Formula, Space group, System, Method, Theoretical smallest direct gap [eV]
Pb₂HfTiO₆, "P4mm, no. 99", at 10 GPa, mBJ, 2.462